First-principles data

Within DFT-r2SCAN, Mn₃Co₂Ge₅ (P2₁2₁2₁) is found to have a D_calc of 8.04 g/cc, a formation energy ΔE_cp relative to the most competing phases of 156 meV per atom, a cohesive energy of 3.87 eV/atom and a DOS at the Fermi level of 0.48 per eV per atom.
Within DFT-r2SCAN, Ni₉Ge (P4/mmm) is found to have a V/N of 10.9 Å³ per atom.